Simulation summary

When C(Be) in wurtzite beryllia [P6_3mc, #186] (charge -2, C relaxed off the site, like an interstitial beside a vacancy, no free-carrier scattering, 1e20 defects/cm³) is calculated with PBEsol (partly with r2SCAN force constants) + T-matrix and Boltzmann transport (remark: the same calculation in r2SCAN missed its lab check on dopants that give free carriers; the defect's scattering is probably a little low), the average phonon-defect scattering rate at 3 THz due to force-constant changes only is 5.3 ns⁻¹, the average phonon-defect scattering rate at 4 THz due to force-constant changes only is 26 ns⁻¹, the average phonon-defect scattering rate at 6 THz due to force-constant changes only is 250 ns⁻¹, the average phonon-defect scattering rate at 8 THz due to force-constant changes only is 210 ns⁻¹, the average phonon-defect scattering rate at 12 THz due to force-constant changes only is 200 ns⁻¹ and the average phonon-defect scattering rate at 16 THz due to force-constant changes only is 190 ns⁻¹. We ran HISS on oxygen interstitial near the heterointerface of an amorphous HfO2 film on amorphous In2O3 (2.3 Å into the amorphous In2O3 from interface 2, bonded to 1 In + 1 O at charge +2, bonded to 3 In at charge -2) (remark: one site in one model; a metastable level in HSE06; the glass itself may hold the carrier; the defect moves or rebonds away from this site; not converged with the cell's size; its depth differs with its charge; the same calculation in HSE06 missed its lab check) and found that its (0/-1) charge transition level above the VBM of amorphous In2O3 is 2.84 eV and its (-1/-2) charge transition level above the VBM of amorphous In2O3 is 2.10 eV. When an N vacancy near the interface of Si3N4 on the polar faces of Al0.25Ga0.75N (5.5 Å into the amorphous Si3N4 from interface 1, the metal face, (0001), of Al0.25Ga0.75N against Si3N4, at a site bonded to 3 Si) is calculated with DFT (r2SCAN) (remark: one site in one model; a metastable level in HSE06; the defect moves or rebonds away from this site; the same calculation in HSE06 missed its lab check), the energy of the +1/0 transition level relative to the valence-band edge of Al0.25Ga0.75N is 2.55 eV and the energy of the 0/-1 transition level relative to the valence-band edge of Al0.25Ga0.75N is 1.42 eV. When a nearest-neighbor Be(C)–V(C) pair in cubic diamond (carbon) (charge -3, spin 1/2, about Cs symmetry, nucleus: C with 4 C at 1.54 to 1.56 Å, 2.48 Å from the atom with the most spin, mean of 2 alike) is calculated with r2SCAN on HSE06 geometries, the spin-up minus spin-down electron count in the atom's Voronoi cell is 0.018 electrons. We ran PBEsol ΔSCF on HSE06+D3(BJ) geometries on an O atom (bonded to 2 Al at 1.73 to 1.76 Å with an angle of 116°; 3.5 Å from the defect's centre; 1.7 Å into the amorphous Al2O3 from the interface) at an O dangling bond (backed by two Al) (charge +1; 0.1 Å into the amorphous Al2O3 from the interface) in a stack of amorphous Al2O3/monolayer MoS2 stack (remark: atoms' shifts narrowly missed their lab check; one small model of the interface; includes a wider rearrangement of the stack; atoms move off their sites; the defect has rebonded away from its first site) and found that its O 1s CLS vs. the same atom with the defect absent is -0.14 eV, its O 1s initial-state shift referenced to the same atom without the defect is 0.02 eV and its O 1s chemical shift due to final-state effects, relative to the same atom in the defect-free system is -0.16 eV. We ran r2SCAN on r2SCAN+rVV10 geometries on an unsupported (112) nanosheet comprising 8 cationic layers of t-HfO2 (P42/nmc) (indexed on a 3.6 × 3.6 × 5.2 Å cell, with 4 H2O taken up on each face per 36 Å² cell) (remark: not checked against measurements; it may have no barrier to the lower form; only metastable) and found that its relative energy (references: bulk monoclinic P21/c and free H2O, 0 K) is -30.1 meV per cation. When the reaction CO* → C* + O* on Al/Cu-terminated η2-CuAl(001) (axes b < c < a) is calculated with harmonic transition-state theory on r2SCAN+rVV10//rev-vdW-DF2 (remark: the same calculation in rev-vdW-DF2 missed its lab check on barriers; the surface itself rearranges), the log10 of the forward rate constant in s⁻¹ at 200 °C is 0.4, the log10 of the forward rate constant in s⁻¹ at 300 °C is 2.3, the log10 of the forward rate constant in s⁻¹ at 400 °C is 3.6, the log₁₀(k_−1/s⁻¹), reverse step, per site with θ = 1 for each reacting adsorbate, T = 300 °C is -2.5 and the reactive sticking coefficient at 300 °C (log10) is -6.4. We ran r2SCAN+rVV10//rev-vdW-DF2 on the reaction Al(CH3CH(CH2)CH3)2(N(CH3)2)* → Al(CH3CH(CH2)CH3)2* + N(CH3)2* on Al-terminated D023-ZrAl3(110) (remark: the same calculation in rev-vdW-DF2 missed its lab check) and found that its activation energy from the adsorbed reactant is 0.48 eV and its ETS − E(gas-phase reactant) is -1.66 eV. When an In atom (bonded to 4 O; 3.42 Å from the defect) at interstitial H (charge -1; as H on metal; nearest metals Zn at 1.6 Å, In at 2.2 Å, Zn at 2.4 Å, In at 3.1 Å and Zn at 3.1 Å) in In-Zn-O in the amorphous phase (In:Zn at. ratio 1:2) is calculated with DFT (r2SCAN) (remark: such values missed their lab check, which had only other elements; a learned potential made the glass; usually not the lowest form at this charge), the ¹¹⁵In NQCC (C_Q) is -174 MHz and the EFG asymmetry parameter η is 0.58. We ran harmonic transition-state theory on rev-vdW-DF2 on Cl transfer to the surface (SiH3Cl* → SiH3* + Cl*) on the Si-terminated NbSi2(10-12) slab with a preadsorbed I layer of 5.2 atoms nm⁻² (1.53 nm² cell) (remark: this method missed its lab check on clean surfaces' barriers; the saddle has no imaginary mode on a rigid slab; the surface itself rearranges; the layer rearranges into a higher form than its reference, and a lower one may exist) and found that its log10 of the forward rate constant in s⁻¹ at 200 °C is 8.3, its log10 of the forward rate constant in s⁻¹ at 300 °C is 8.7, its log10 of the forward rate constant in s⁻¹ at 400 °C is 9.0 and its common logarithm of the reaction probability per surface collision from the gas phase at 300 °C, layer blocking not included is -2.9. When the band of the Hf-Cl stretch of Cl bonded to Hf (2 modes per cell) at the reacting site after the step O-H* + HfCl4 → O-HfCl3* + HCl on (101) face of α-cristobalite SiO2 bearing 2.4 –OSi(CH3)3 and 2.4 –OH groups per square nanometer (1.6 nm² cell) is calculated with DFT (PBEsol) (remark: not checked against measurements; one of several forms of this termination; the product may have lower forms; less sure, as it couples to atoms that were held), the out-of-plane IR intensity per cell is 2.4 km/mol. When a shorted capacitor of wurtzite Al0.67Sc0.33N (0001) on Pt(111) and under Ti(0001) (8 cation planes thick, ordered alloy with zigzag chains of the rarer cation, fcc Pt and hcp Ti strained to fit the film, single domain, polarized away from the top interface) is calculated with LDA on r2SCAN+rVV10 geometries (remark: not checked against measurements; an electrode reconstructed; an interface reacted), the normal component of the electric field within the film (negative if directed against the polarisation) is 6.1 MV/cm. When one Re atom on free-standing monolayer 1H-MoS2 with Re in place of one Mo is calculated with r2SCAN+rVV10 (remark: not checked against measurements; assumes that the spin changes freely), the cross-layer diffusion barrier starting at the landing site is 3.04 eV. When a Ga atom (neighbours O at 1.85, 1.87, 1.91, 1.97 and 2.09 Å; nearest metal Ga at 2.87 Å) in amorphous In-Ga oxide (In:Ga = 1:5) (defect-free, quenched sample 3) is calculated with r2SCAN ΔSCF (remark: not checked against measurements; a learned potential made the glass), the Ga 2p binding energy relative to the average for gallium in the defect-free film is -0.09 eV. We ran PBEsol on HSE06 geometries on a nearest-neighbor P(Si)–Sc(Si) pair in 4H-silicon carbide (4H polytype, charge +1, spin 1/2, on the quasi-cubic site of Si and the quasi-cubic site of Si, about C1 symmetry, nucleus: Sc with 5 C at 2.09 to 2.93 Å, part of the defect, 2.15 Å from the atom with the most spin) and found that its spin-up minus spin-down electron count in the atom's Voronoi cell is 0.097 electrons. When Se on O's site in monoclinic ZrO2 [P21/c] (on the O site with 3 Zr neighbours at a mean 2.09 Å, net spin 1 μB at charge +1 and 0 μB at charge 0) is calculated with hybrid DFT (HSE06) (remark: it has rearranged away from the named sites; one charge is never the lowest (negative U); such values missed their lab check), the reorganisation energy λ for q = +1, starting at the q = 0 equilibrium geometry is 0.99 eV, the electron–phonon coupling strength (Huang–Rhys factor) in charge state +1, from the geometry of charge state 0 is 30, the 1D effective phonon energy ħΩ, charge +1, +1/0 CCD is 27 meV, the reorganisation energy λ for q = 0, starting at the q = +1 equilibrium geometry is 1.24 eV, the electron–phonon coupling strength (Huang–Rhys factor) in charge state 0, from the geometry of charge state +1 is 36 and the 1D effective phonon energy ħΩ, charge 0, +1/0 CCD is 29 meV. When wurtzite GaN with Be on 25% of the cation sites and Zr on 25% of the cation sites (stress-free, one quasi-random Ga24Be12Zr12N48 cell) is calculated with DFT (PBEsol) (remark: not checked against measurements), the thickness-extensional coupling factor squared, k_t² is 6.0 %. When an O atom (in C12H9Co2O6; bonded to C, and to Si of the surface; O-C 1.32 Å, O-surface Si 1.69 Å; one of 2 alike) of reacted dicobalt hexacarbonyl tert-butylacetylene (split into C12H9Co2O6 (on N and Si) and H (on N)) on clean β-Si3N4(0001) surface (coverage 0.67 per nm²) is calculated with r2SCAN ΔSCF on r2SCAN+rVV10 geometries (remark: not checked against measurements; the surface is metastable, as it has a lower form; other products may be lower), the core-level O 1s binding-energy shift (relative to O bonded to C in gaseous CCTBA) is -1.70 eV, the initial-state part of the O 1s shift (relative to O bonded to C in gaseous CCTBA) is -0.77 eV and the final-state (screening) part of the O 1s shift (relative to O bonded to C in gaseous CCTBA) is -0.93 eV. When an O atom (bonded to 3 Ga; 2.59 Å from the defect) at an O vacancy holding one H (charge -1; as H on metal; the missing O was bonded to 2 Ga and 1 Zn; nearest metals Ga at 1.4 Å, Ga at 1.8 Å, Zn at 2.8 Å, Ga at 3.2 Å and Ga at 3.3 Å) in Ga-Zn-O in the amorphous phase (Ga:Zn at. ratio 5:1) is calculated with DFT (r2SCAN) (remark: not checked against measurements; a learned potential made the glass; metals trap two of the electrons; without the cell's charged background, about 0.2 eV higher per unit of positive charge; with the core hole its sign may differ), the initial-state O 1s core-level binding energy shift relative to the O average in the defect-free film is -0.42 eV and the O 1s BE shift (initial state only, same atom, defective minus pristine) is -0.11 eV. We ran PBEsol on HSE06 geometries on W on Hf's site next to a vacancy of O in HfZrO4 [Pc] (polar orthorhombic phase, Hf and Zr in alternate (001) planes, charge -1, spin 1/2, on the O site with 1 Hf and 2 Zr at a mean 2.11 Å, about C1 symmetry, nucleus: Zr with 7 O at 2.03 to 2.32 Å, 3.44 Å from the atom with the most spin) (remark: hardly checked against measurements for such a metal; this charge is never the stable one; the ground state is unsure; the isotropic part lacks core polarization) and found that its Zr-91 spin-dipolar hyperfine constant A_dip (A∥ = A_iso + 2A_dip) is 0.43 MHz. We ran RPBE//rev-vdW-DF2 on the reaction N2H4* → NH2NH* + H* on Ir(211) precovered with 1.8 CH2CHCH2 per nm² (1.09 nm² cell) (remark: any barrier to entering the layer is left out) and found that its ETS − E(gas-phase reactant) is 0.02 eV. When SiH3N(CH3)2 coadsorbed with a pre-existing Cp adlayer (1.9 per nm²) on Ni/Si-terminated NiSi(111) (1.54 nm² cell) is calculated with RPBE//rev-vdW-DF2 (remark: the same calculation in rev-vdW-DF2 missed its lab check on clean surfaces; an adsorbed state may be short-lived; it may split as it lands; the clean surface's cell may differ in width), the change in E_ads with respect to the pristine surface (positive = less strongly bound) is 0.56 eV. We ran RPBE//rev-vdW-DF2 on adsorbed SiBrI2 on Si-terminated Mo5Si3(110) (remark: the same calculation in rev-vdW-DF2 missed its lab check) and found that its formation energy (gas-phase reference states: HBr, SiH4, HI, H2) is -1.99 eV. When Rh(CH2CHCH2)3 adsorbed on Rh(211) with an O precoverage of 7.9 nm⁻² (1.78 nm² cell) is calculated with rev-vdW-DF2 (remark: this method missed its lab check on clean surfaces; an adsorbed state may be short-lived; it may split as it lands; it binds differently on the clean surface), the change in E_ads with respect to the pristine surface (positive = less strongly bound) is 2.36 eV. We ran RPBE ΔSCF on r2SCAN+rVV10 geometries on a surface Al atom (bonded to 9 Al, and to Zr of the adsorbate; 0.2 Å above the adsorbate-free surface's top heavy atom) beside intact adsorbed ZrCp(NMe2)3 on adsorbate-free Al(111) (coverage 0.91 per nm²) (remark: its lab check passed, but had no case like this; partly dissociated, with a bond stretched by over 18%) and found that its Al 2p3/2 core-level binding energy relative to EF (calibrated against one experimental peak) is 72.49 eV and its Al 2p3/2 relative binding energy (substrate line set to zero) is -0.16 eV. When Ca dissolved in orthorhombic titanium disilicide [Fddd, #70] (rich limits set by the pure elements or spontaneous vacancies, ignoring other compounds) is calculated with optB86b-vdW on r2SCAN geometries (remark: the same calculation in r2SCAN missed its lab check), the activation energy for Si-vacancy-mediated diffusion at equilibrium under Ti-rich conditions, referenced to the most stable site is 2.05 eV and the equilibrium Ea for Si-vacancy-assisted diffusion from the ground-state site, Si-rich is 4.01 eV. When Ru on Ni's site in Ni3Si [Pm-3m] (rich limits set by the pure elements or spontaneous vacancies, ignoring other compounds) is calculated with PBEsol on r2SCAN geometries (remark: not checked against measurements), the heat of solution of bulk ruthenium at the Ni-rich limit is 0.99 eV and the heat of solution of bulk ruthenium at the Si-rich limit is 0.28 eV. When the reaction cyclo[CH(SiH3)CHCHCHCH]* → cyclo[CH(SiH2)CHCHCHCH]* + H* on Si/Ti-terminated Ti5Si3(0001) is calculated with harmonic transition-state theory on optB88-vdW//rev-vdW-DF2 (remark: the same calculation in rev-vdW-DF2 missed its lab check on barriers; the program warned about an electronic state; it probably has a faster way to split), the log10 of the forward rate constant in s⁻¹ at 200 °C is 9.2, the log10 of the forward rate constant in s⁻¹ at 300 °C is 9.8, the log10 of the forward rate constant in s⁻¹ at 400 °C is 10.3, the log₁₀(k_−1/s⁻¹), reverse step, per site with θ = 1 for each reacting adsorbate, T = 300 °C is -1.0 and the reactive sticking coefficient at 300 °C (log10) is 0.0. We ran r2SCAN+rVV10 on an unsupported 6-cation-layer (001) slab cleaved from ferroelectric o-ZrO2 (Pca21) (polar axis c, 1×2 cell, with 2 × (OH⁻ added on the positive face and H⁺ added on the negative face), doped with 1 La for Zr and 1 F for O per 53 Å² cell, dopants in the outermost cation layer at the polarization's negative face) (remark: not checked against measurements) and found that its shortest lanthanum–fluorine distance is 2.87 angstrom and its avg. bond-vector change (far from dopants) is 0.01 angstrom. We ran rev-vdW-DF2 on Cl transfer to the surface (SiH3Cl* → SiH3* + Cl*) on the Si-terminated CoSi2(111) slab with a preadsorbed Co layer of 5.4 atoms nm⁻² (1.12 nm² cell) (remark: the barrier may be too low, as DFT didn't follow the whole path) and found that its TS Si···Cl distance (bond cleavage) is 3.26 angstrom, its magnitude of the TS imaginary frequency with the slab atoms held fixed is 64 1/cm, its net Bader charge of the adsorbate at the transition state is -0.35 e and its ZPE(TS) − ZPE(reactant state) is 0.02 eV. When migration of the I interstitial in cubic OsAl intermetallic [Pm-3m, #221] (at rest I takes a site of Al and pushes that atom out) is calculated with DFT (r2SCAN) (remark: not checked against measurements; the lowest interstitial has a host atom off its site, which may take a high barrier to reach; the small cell strains the interstitial, raising its energy; the small cell strains the saddle, raising its energy; reaching this path from the most stable site may cost more), the migration barrier for 3D diffusion without ZPE correction is 1.18 eV and the migration energy for three-dimensional diffusion including zero-point energy is 1.18 eV. When the aqueous oxidation of the Ge-Ge bond of Ge(OH)2-Ge on an edge of a ten-atom cage cut from germanium and capped with H, as on a (100) face (a cluster model of germanium) by H2O2 (3 further explicit waters, etchant at 1 mol/L, one-step oxidation) is calculated with ωB97M-V/SMD//B3LYP-D4 (remark: this method missed its lab check), the G(reactant complex) − G(separated reactants) at 25 °C is 12.4 kJ/mol, the ΔG‡ relative to separated reactants for 2 Ge-O bonds forming, Ge-Ge bond breaking and O-O bond breaking, 25 °C is 131.0 kJ/mol and the G(product complex) − G(separated reactants) at 25 °C is -355.2 kJ/mol.